Task: estimate the DFT-r2SCAN result for cubic CTa in #225 ((110)[1-10] shear loading, all other σ_ij = 0) (remark: past the first instability in r2SCAN).
Answer: relative change in shear-plane spacing at 24.5% shear strain 9.7 %

Q: What does DFT-r2SCAN give for an O atom (bonded to 1 In and 3 Zn; 3.78 Å from the defect) at an O vacancy holding one H (charge -1; as H on metal; the missing O was bonded to 1 In and 3 Zn; nearest metals Zn at 1.9 Å, Zn at 2.1 Å, In at 2.3 Å, Zn at 2.4 Å and Zn at 2.8 Å) in amorphous indium zinc oxide with an atomic In:Zn ratio of 1:2 (remark: such values missed their lab check; a learned potential made the glass; it may ionize in a larger cell; metals trap two of the electrons, and in HSE06 such forms are almost never as stable as charge +1)?
A: The nuclear quadrupole coupling constant C_Q of ¹⁷O is 3.75 MHz and the quadrupole asymmetry parameter η is 0.37.

Q: What does r²SCAN with semicore states give for an O atom (bonded to 2 In, 1 Ga and 1 Zn at 1.98 to 2.11 Å) in amorphous In-Ga-Zn oxide (In:Ga:Zn = 2:1:1) (defect-free, quenched sample 8) (remark: such values missed their lab check; a learned potential made the glass)?
A: The nuclear quadrupole coupling constant C_Q of ¹⁷O is 1.82 MHz.

Q: What does TASK give for an O vacancy near the interface of amorphous Al2O3 on ZnO(11-20) (1.7 Å into the amorphous Al2O3 from interface 1, at a site bonded to 3 Al) (remark: one site in one model; shallow levels aren't counted; a nearby site is lower; a lower state of another sort isn't counted; a lower structure may be missing)?
A: The stable charge state across the ZnO band gap is 2 e.

Q: What does DFT-PBEsol give for the band of the bend of OH bonded to Si (mixed with the Si-O stretch of OH bonded to Si; 2 modes per cell) at the reacting site before the step O-SiMe3* + InMe3 → O-InMe2* + SiMe4 (earlier: SiMe3(NMe2) binds at O-H and loses NMe2 as HNMe2) on SiO2(101) (α-cristobalite, 4.9 single silanols/nm²) (slab model with a cell area of 1.6 nm²) (remark: not checked against measurements)?
A: The infrared intensity I_⊥ (per cell, field perpendicular to the surface plane) is 200 km/mol.

Q: What does optB88-vdW//rev-vdW-DF2 give for the AlCl3* → AlCl2* + Cl* step on Al-terminated RuAl(100) at a CO precoverage of 11.2 nm⁻² (periodic surface cell of 1.07 square nanometres) (remark: the same calculation in rev-vdW-DF2 missed its lab check on clean surfaces' barriers; the saddle has no imaginary mode on a rigid slab; the layer rearranges into a higher form than its reference, and a lower one may exist; it binds differently on the clean surface; the clean surface's value is doubtful)?
A: The ΔΔE_TS (covered − clean, each vs. gas phase) is 3.50 eV.

Q: What does DD-PBE0 on HSE06 geometries give for N at the O position in zircon (O4SiZr) (charge +2, spin 1/2, about C1 symmetry, nucleus: O with 1 Si at 1.60 Å and 2 Zr at 2.16 to 2.32 Å, 2.8 Å from the atom with the most spin) (remark: a lower, rearranged state exists)?
A: The Fermi contact hyperfine coupling a_iso of ¹⁷O is -3.72 MHz, the axial component of the ¹⁷O hyperfine tensor, (A∥ − A_iso)/2 is -4.54 MHz, the C_Q(¹⁷O) is -2.75 MHz and the Voronoi spin population of the atom is 0.024 electrons.

Q: What does DFT-r2SCAN give for interstitial H near the HfO2/GaN(0001) interface (2.5 Å into GaN, measured from its Ga-face (0001) junction with HfO2 (interface 1), N coordination 1 at defect charge +1, Ga coordination 3 at defect charge -1) (remark: one site in one model; the same calculation in HSE06 missed its lab check)?
A: The effective correlation energy U for defect charge q = 0 is -1.75 eV.

Task: estimate the DFT-HSE06 result for the complex formed by Mg at the Si position and interstitial O in 4H-CSi in #186 (4H polytype, charge +1, spin 1/2, on the quasi-cubic site of Si, about C1 symmetry, nucleus: Si with 4 C at 1.86 to 1.88 Å, 1.86 Å from the atom with the most spin, the higher in isotropic coupling's size of 2 such) (remark: the isotropic part lacks core polarization).
Answer: ²⁹Si principal hyperfine coupling constant (smallest in magnitude) 28.8 MHz, ²⁹Si A-tensor principal component of second-largest magnitude 30.0 MHz and ²⁹Si principal hyperfine coupling constant of largest magnitude 31.3 MHz

Q: What does binary-encounter-Bethe (BEB) theory on G0W0 levels//ωB97X-D3(BJ) give for gaseous CF3OCH3 (name: methyl trifluoromethyl ether) (remark: not checked against measurements)?
A: The total electron impact ionisation cross-section at 15 eV is 0.171 Å², the total electron impact ionisation cross-section at 20 eV is 1.32 Å², the total electron impact ionisation cross-section at 30 eV is 4.12 Å², the total electron impact ionisation cross-section at 50 eV is 7.27 Å², the total electron impact ionisation cross-section at 70 eV is 8.56 Å² and the total electron impact ionisation cross-section at 100 eV is 9.11 Å².

Task: estimate the BEEF-vdW on rev-vdW-DF2 geometries result for an ordered monolayer of the phosphonic acid C12H27O3P (R-PO(OH)2 → RPO3* + H2, R = dodecyl) on pristine Ag(111) (3.47 molecules/nm², 1 per cell) (remark: this kind of calculation missed its lab check; such changes were mostly too negative).
Answer: ΔWF upon coating 0.39 eV

Task: estimate the ωB97M-V/SMD//B3LYP-D4 with no outer waters result for [Pt(C3H4N2)2(H2O)2]²⁺ dissolved in water (square planar, singlet, ligand bound by 2 ring N, protonated at ring N ×2; ligand, in any protonation state: pyrazole).
Answer: HOMO energy level (E_HOMO) -9.668 eV, LUMO energy (may be a diffuse state) 0.388 eV, solvation energy from a continuum solvent model -788.4 kJ/mol and molecular dipole moment referenced to the center of mass 7.30 D

Q: What does rev-vdW-DF2 give for the reaction Hf(cyclo[CCHCHCHCH])(Cp)* → Hf(cyclo[CCHCHCHCH])* + (Cp)* on Hf/N-terminated HfN(100) (remark: this method puts whole depositions too far uphill)?
A: The reaction energy E_rxn, non-interacting separate adsorbates is 0.78 eV.

Task: estimate the PBEsol on HSE06 geometries result for Nb at the Si position in zinc-blende GeSi in #216 (an ordered alloy, charge -1, spin 1, about Td symmetry, nucleus: Si with 4 Ge at 2.38 to 2.40 Å, 3.96 Å from the atom with the most spin, mean of 12 alike).
Answer: Voronoi spin population of the atom 0.018 electrons

Task: estimate the r²SCAN molecular dynamics result for the recoil ejection of Br from the surface of pristine Cu(110) after an uptake of 8.4 Br atoms nm⁻² (outermost surface Br, 2-fold coordinated to Cu, one run after a 3.423 eV kick straight out along the normal, lateral cell area 0.72 nm², 0 K) (remark: may be off, as the trajectory didn't conserve energy well).
Answer: height gained by the bromine atom after 21.04 fs 0.59 Å, height gained by the bromine atom after 38.76 fs 1.03 Å, height gained by the bromine atom after 63.13 fs 1.56 Å, height gained by the bromine atom after 86.88 fs 2.01 Å, height gained by the bromine atom after 120.6 fs 2.54 Å and height gained by the bromine atom after 156.47 fs 3.01 Å

Q: What does r²SCAN+rVV10 give for (0001)-oriented wurtzite Al0.67Sc0.33N between short-circuited ruthenium-terminated RuAl(001) electrodes (8 cation planes thick, ordered alloy with zigzag chains of the rarer cation, CsCl-type RuAl strained to fit the film, abrupt single-domain model, polarized from bottom to top, with one N moved from the film's outermost layer into the electrode at the bottom interface, one per 83 Å², neutral cell, planes counted from the interface that the polarization points away from) (remark: not checked against measurements; the electrode is strained by up to 5.5%)?
A: The average cation Bader charge in cation layer 7 is 2.22 e and the average cation Bader charge in cation layer 8 is 2.12 e.

Task: estimate the result of a mean-field microkinetic model on rev-vdW-DF2 (worse than guessing on published processes) for thermal ALD of Ni2Al3 on Al-terminated Ni2Al3(10-11) using NiCl2, AlI3 and H2 in sequence (doses: 10 Pa for 2 s then 100 Pa for 10 s then 100 Pa for 10 s, with 5 s purges) (remark: this model missed its lab check; growth may be false or begin too cold, as the functionals may put it too far downhill; growth from the precursor alone may be false; by-products leave only because the model's crowding weakens their binding; unlimited, CVD-like growth from an endless supply of gas, off the film's composition, with solid NiCl2 favoured; growth may be false, as a reactant would probably just condense).
Answer: net Al atom uptake per ALD cycle at 200 °C 0.00 atoms/nm² and net Ni atom uptake per ALD cycle at 200 °C 0.32 atoms/nm²

Task: estimate the r²SCAN+rVV10//rev-vdW-DF2 result for the reaction Zr(Cp)* → Zr* + (Cp)* on Al-terminated D023-ZrAl3(110) (remark: this method puts whole depositions too far uphill).
Answer: reaction energy E_rxn, non-interacting separate adsorbates 2.06 eV

Task: estimate the r²SCAN+rVV10 result for a bilayer of GaSe-type Ga2SSe (Se-Ga-Ga-S from the bottom) on GaSe sliding from AbbA BaaB to AbbA CbbC stacking (bottom-up stacking notation, uppercase anions, strained into a commensurate 1×1 cell) (remark: not checked against measurements; the shear stress is rough).
Answer: peak interlayer shear stress (out of AbbA BaaB stacking) 266 MPa

Q: What does ωB97X-D3(BJ) give for the transition state of the gas-phase ligand exchange AlHF2 + SiH4 → AlH2F + SiH3F (singlet path)?
A: The magnitude of the imaginary vibrational frequency is 314 cm⁻¹, the length of the extra aluminum-silicon bond connecting the two reaction partners is 2.76 Å, the Mayer bond order (MBO) of the additional Al–Si bond linking the reactants is 0.20 and the Hirshfeld partial charge summed over the first reactant's atoms is -0.05 e.

Q: What does one-shot HSE06 on r²SCAN+rVV10 orbitals and geometries give for an unsupported (101) nanosheet comprising 5 cationic layers of t-Hf0.5Zr0.5O2 (P42/nmc) (Miller indices referred to a 3.6 × 3.6 × 5.2 Å cell, alternating Hf and Zr planes, 3 H2O adsorbed per 45 Å² cell on each surface) (remark: not checked against measurements; the bare film is only metastable; it may have no barrier to the lower form; sensitive to the arrangement of H; only metastable)?
A: The ionisation potential shift relative to the clean slab (measured from the bulk valence band maximum, averaged over the two faces) is -1.16 eV.

Task: estimate the RPBE//rev-vdW-DF2 result for IrCp(CO)2 adsorbed on Ir(111) precovered with 5.0 O per nm² (periodic surface cell of 1.61 square nanometres) (remark: the same calculation in rev-vdW-DF2 missed its lab check on clean surfaces; an adsorbate's ring lies on the surface, and has nearly left its metal).
Answer: adsorbate binding energy (negative = attractive) -0.42 eV and shift in adsorption energy vs. the clean surface (positive if weaker) 0.94 eV

Task: estimate the r²SCAN+rVV10 result for one Se atom on a free-standing hexagonal BN monolayer with one N atom and its three nearest neighbours removed and the 6 atoms at the pore edge replaced by O (remark: r2SCAN+rVV10 missed the one such barrier measured; the atom probably desorbs more easily than it passes).
Answer: energy barrier from its landing spot through the sheet to the opposite side 1.32 eV

Q: What does r²SCAN+rVV10 give for (Ca, Hf)-codoped w-Al0.67Sc0.33N with Ca on 4.17% and Hf on 4.17% of cation sites (cell and ions relaxed to zero stress, single Al28Sc16Hf2Ca2N48 SQS cell) (remark: this method missed its lab check)?
A: The piezoelectric coupling coefficient k_t^2 is 22.7 %.

Q: What does rev-vdW-DF2 with HSE06 band edges give for Pd at the Mg position in cubic MgSe8Zn7 in #216 (ordered alloy, elemental reference states for all atomic chemical potentials) (remark: not checked against measurements)?
A: The ΔH_f (E_F = E_VBM + E_g/2) is 3.59 eV and the thermodynamically stable charge state at E_F = E_VBM + E_g/2 is 0.00 e.

Task: estimate the r²SCAN molecular dynamics result for a lattice As atom given an initial recoil energy in As2GaIn (CuAu-ordered zinc blende structure, bonded to 2 Ga and 2 In, 144-atom cell at 0 K, kicked along [1 -0.15 -0.7], 42° from pointing at a bonded neighbour, on a line that passes 1.1 Å from the As atom 4.2 Å ahead, one trajectory after a recoil of 15.7 eV).
Answer: E_pot(t = 6.56 fs) − E_pot(perfect crystal) 0.80 eV, E_pot(t = 8.38 fs) − E_pot(perfect crystal) 1.28 eV, E_pot(t = 12.11 fs) − E_pot(perfect crystal) 2.47 eV, E_pot(t = 18.08 fs) − E_pot(perfect crystal) 4.25 eV, E_pot(t = 26.76 fs) − E_pot(perfect crystal) 4.50 eV and E_pot(t = 40.39 fs) − E_pot(perfect crystal) 5.02 eV

Q: What does RPBE on rescaled r²SCAN geometries give for the substitutional-interstitial Mn-O pair (Mn on the Mo site) in cubic Mo in #229 (cell with 108 lattice sites, defect–defect distance 3.24 Å, 2 bridging host atoms, O 4-fold coordinated to Mo) (remark: not checked against measurements; the functionals find different magnetic states)?
A: The binding energy E_b (positive values indicate an attractive interaction) is 0.163 eV.

Q: What does HISS give for V_Ga + H near the Al2O3/GaN(0001) interface (interface 1 (Al2O3 on Ga-polar GaN(0001)), 0.8 Å into the GaN) (remark: one site in one model; a metastable level in HSE06; includes a wider rearrangement of the stack; the same calculation in HSE06 missed its lab check)?
A: The (+2/+1) charge transition level above the VBM of GaN is 3.08 eV.

Task: estimate the LAK ΔSCF on r²SCAN geometries result for a Hf atom (bonded to 7 O at 2.05 to 2.40 Å and 1 F at 2.69 Å; bonded to the added F; 3.2 Å into the monoclinic HfO2(010) from the electrode's outer plane) at interstitial F (0.6 Å outside the electrode's outer plane) in a stack of MIM structure with a monoclinic HfO2(010) dielectric, TiN(001) electrodes and 7.5 × 10¹⁴ cm⁻² of excess O (remark: atoms' shifts narrowly missed their lab check; one small model of the interface; includes a wider rearrangement of the stack; atoms move off their sites; the shift's zero is unsure by a few tenths of an eV; the frozen core made Hf's shifts 21% too large in test molecules).
Answer: hafnium 4f core-electron binding energy relative to its average between 3 and 5.5 Å from the metal in defect-free monoclinic HfO2(010) -0.11 eV

Task: estimate the LC-ωPBE-D3(BJ)/SMD//B3LYP-D4 result for SiF3-Si(SiH3)2GeH3 as a SiGe cluster model, Si-Si bond oxidized by HO2⁻(aq) (1 M etchant, +3 explicit H2O, multi-step oxidation) (remark: this method missed its lab check; no saddle was found, so a constrained structure stands in for it).
Answer: first transition-state free energy referenced to the reactants at infinite separation (silicon–oxygen bond formation, 25 °C) 29.0 kJ/mol

Q: What does TASK on r²SCAN geometries give for heavily bismuth-doped 4H-SiC (P6_3mc) with 0.781% silicon-site substitution (3.8×10²⁰ cm⁻³) (periodically repeated neutral dopants, k site coordinated by 4 C, r2SCAN lattice constants of the pristine host, site symmetry 3m, no SOC) (remark: not checked against measurements; another form is close in energy, and other methods may prefer it)?
A: The M_tot per dopant is 0.82 Bohr magnetons, the site-projected magnetic moment of Bi is 0.13 Bohr magnetons and the magnetization on the sites adjacent to Bi is 0.31 Bohr magnetons.

Task: estimate the DFT-r2SCAN result for a Zn atom (bonded to 4 O; 3.28 Å from the defect) at an O vacancy holding two H (charge +2; as one H on metal and a hydroxyl; the missing O was bonded to 2 In and 1 Zn; nearest metals In at 1.8 Å, Zn at 2.5 Å, Zn at 2.7 Å, In at 2.8 Å and Zn at 3.2 Å) in amorphous oxide with a metal composition of In:Ga:Zn = 2:1:2 (remark: not checked against measurements; a learned potential made the glass; the structure isn't a minimum in HSE06; includes a lasting rearrangement of the glass; without the cell's charged background, about 0.2 eV higher per unit of positive charge; with the core hole its sign may differ).
Answer: ΔE_B(Zn 1s, initial state) with respect to the pristine-film Zn average 0.02 eV and defect-induced initial-state shift in the Zn 1s binding energy of the same atom -0.04 eV